Simulation summary

| Compound | Case | Functional | Remark | Result |
|---|---|---|---|---|
| 4H-SiC(0001) surface with each topmost Si atom capped by one OH | etch step (*C)3Si(OH) + HF(g) → (*C)2SiF(OH) + *CH (HF breaking the Si-C back bond), simulation cell of 0.98 nm² | HSE06-D3(BJ)//r2SCAN+rVV10 | r2SCAN+rVV10 missed its lab check on barriers; on the hexagonally stacked one of this polytype's two terraces | activation energy from the adsorbed state 3.58 eV; TS energy relative to isolated reactants 3.10 eV; reverse activation barrier 1.54 eV |
| amorphous SiO2 surface with an OH density of 4.1 nm⁻² | reaction O-H* + HfCpCl3 → O-Hf(C5H5)Cl2* + HCl (HfCpCl3 = trichloro(cyclopentadienyl)hafnium), A = 1.45 nm² per cell | HSE06-D3(BJ)//r2SCAN+rVV10 | r2SCAN+rVV10 missed its lab check on barriers; a lower path may exist; one patch of a glass that a learned potential made; the slab has a lower form | activation barrier from the adsorbed state 0.67 eV; ETS relative to the separated reactants -0.50 eV |
| otherwise H-covered diamond(001)-2×1 | reaction H(g) + CH3* → CH2* + H2(g) (abstraction by a radical) at a surface C atom, H bonded to a neighbouring C, A = 1.01 nm² per cell | ωB97M-V//r2SCAN+rVV10 | r2SCAN+rVV10 missed its lab check on barriers | activation energy from the adsorbed state 0.35 eV; ETS relative to separated reactants 0.42 eV; reverse barrier from the adsorbed products 0.62 eV; overall kinetic barrier for reaction and desorption (largest cumulative climb between any state and a later one) 0.42 eV |
| bare α-Al2O3(0001) | reaction AlMe3 → AlMe2* + Me* (dissociative adsorption), 1.37 nm² cell | r2SCAN+rVV10 | this method missed its lab check on barriers; no saddle was found; the barrier from the intact adsorbed state is unknown; the path is probably at a poor site | activation barrier (from the start of the path) 0.00 eV |
| hydroxylated m-ZrO2(-111) with 4.5 × 10¹⁴ bridging OH/cm² | reaction Ru(EtCp)2 → Ru(EtCp)* + EtCp* (Ru(EtCp)2 = bis(ethylcyclopentadienyl)ruthenium), A = 1.33 nm² per cell | HSE06-D3(BJ)//r2SCAN+rVV10 | r2SCAN+rVV10 missed its lab check on barriers; the saddle may be that of another motion | activation barrier from the adsorbed state 2.50 eV; ETS relative to the separated reactants 1.18 eV |
| amorphous Si3N4 with 4.3 NH2 and 4.3 NH per nm² | reaction C3H7Cl2Si* + H2 → C3H8Cl2Si + H* at a full inhibitor layer of trichloro(propyl)silane (bound by Si(nPr)Cl3 + H* → SiC3H7Cl2* + HCl; 2.6 per nm²), 1.16 nm² cell | ωB97M-V//r2SCAN+rVV10 | r2SCAN+rVV10 missed its lab check on layers' densities and losses; a higher saddle may lie on the way; its edge-sharing tetrahedra may be unusually reactive; one patch of a glass that a learned potential made; the slab has a lower form | activation barrier from the adsorbed state 2.21 eV; ETS relative to the separated reactants 2.13 eV |
| clean Si0.5Ge0.5(100)-p(2×2) with buckled dimers | reaction Ge2H6 → GeH2(GeH3)* + H*, A = 1.22 nm² per cell | optB88-vdW//r2SCAN+rVV10 | r2SCAN+rVV10 missed its lab check on barriers; a lower path may exist; one random arrangement of the alloy | activation barrier from the adsorbed state 0.30 eV; ETS relative to the separated reactants -0.39 eV |
| InGaZnO4 glass | reaction In-O + H2O → In-OH + H-O of one molecule with one In-O bond, reaction at the bond whose TS lies lowest of those examined | r2SCAN on r2SCAN+rVV10 geometries | barely checked against measurements; a learned potential made the glass; probably about 0.2 eV too low, to judge by coupled cluster on molecules; the search is unsure in glasses with a metal; the molecule may have easier ways to react; the attacked bond doesn't fully break; includes the molecule's move from another atom, where it may react more easily | reaction barrier measured from the molecule's most stable state beside the bond 0.11 eV |
| bare W(110) | reaction Mo(cht)(CO)3 → C10H7MoO3* + H* (by C-H scission; Mo(cht)(CO)3 = tricarbonyl(cycloheptatriene)molybdenum), 1.13 nm² cell | RPBE//r2SCAN+rVV10 | r2SCAN+rVV10 missed its lab check on barriers; the adsorbed molecule has a nearly broken bond | activation barrier from the adsorbed state 0.56 eV |
| Ge(100)(2×1) with two H atoms per dimer (one on each Ge) | etch step (*Ge)2(*GeH)GeH + HF(g) + H2O(g) → (*Ge)2GeHF + *GeH2 + H2O(g) (HF breaking the Ge-Ge dimer bond, with H2O as the proton's relay), simulation cell of 1.28 nm² | RPBE//r2SCAN+rVV10 | r2SCAN+rVV10 missed its lab check on barriers | activation energy from the adsorbed state 1.56 eV; TS energy relative to isolated reactants 1.34 eV; reverse barrier from the adsorbed products 1.33 eV |
| Si(100)-(2×1), with one H on each dimer atom | etch step (*Ge)(*Si)(*SiH)SiF + HF(g) + H2O(g) → (*Si)(*SiH)SiF2 + *GeH + H2O(g) (HF breaking the Si-Ge back bond, with H2O as the proton's relay; Ge in place of one of the site's Si neighbours), 1.18 nm² cell | r2SCAN+rVV10 | this method missed its lab check on barriers; a higher saddle may lie on the way; the saddle covers only a later part of the step | activation energy from the adsorbed state 1.07 eV; transition state energy with respect to the separated reactants 0.15 eV |
| amorphous WO3 slab with a surface OH density of 4.1 per nm², modeling the native oxide on tungsten | reaction Hf(MeCp)2Me2 → Hf(MeCp)2Me* + Me* (Hf(MeCp)2Me2 = dimethylbis(methylcyclopentadienyl)hafnium), A = 1.46 nm² per cell | optB88-vdW//r2SCAN+rVV10 | r2SCAN+rVV10 missed its lab check on barriers; one patch of a glass that a learned potential made | activation barrier from the adsorbed state 0.76 eV; ETS relative to the separated reactants -0.42 eV |
| amorphous SiOCN with 11% H (modelled as Si40O40N18C10H14) | reaction Si-C + NH3 → Si-NH2 + H-C of one molecule with one Si-C bond, mean over 3 typical bonds | rev-vdW-DF2 on r2SCAN+rVV10 geometries | barely checked against measurements; the glass is a bond-switching model; probably about 0.2 eV too low, to judge by coupled cluster on molecules; at some sites it includes the molecule's move from another atom, where it may react more easily | reaction barrier measured from the molecule's most stable state beside the bond 2.50 eV |
| GaN(0001) with three OH and one H2O per four surface Ga atoms | reaction O-H* + SiMe3(NMe2) → O-SiMe3* + HNMe2 (SiMe3(NMe2) = (dimethylamino)trimethylsilane), A = 1.05 nm² per cell | ωB97M-V//r2SCAN+rVV10 | r2SCAN+rVV10 missed its lab check on barriers; the polar slab has an unscreened field; the saddle may be that of another motion; the slab has a lower form | activation barrier from the adsorbed state 1.31 eV; ETS relative to the separated reactants 0.66 eV |
| otherwise H-covered Si(001)-2×1, with one Sn atom just under the site | reaction Si2H6(g) → SiH3* + SiH3* (dissociative adsorption) at the two atoms of one dimer (bare Si and bare Si), 2.36 nm² cell | HSE06-D3(BJ)//r2SCAN+rVV10 | r2SCAN+rVV10 missed its lab check on barriers | activation energy from the adsorbed state 0.64 eV; ETS relative to separated reactants -0.04 eV; barrier for the reverse reaction 2.76 eV; overall activation energy, largest rise from any state to a later one 0.64 eV |
| TiN (100), bare | reaction aniline → NHPh* + H* (by N-H scission, with the H going to the surface's N), A = 1.16 nm² per cell | r2SCAN+rVV10 | this method missed its lab check on barriers | activation barrier from the adsorbed state 0.86 eV; ETS relative to the separated reactants -0.49 eV |